Calculated properties

Ag2Ga2SO3 [C2] by SevenNet-l3i5 (machine-learned potential) -> bulk elastic modulus 76 GPa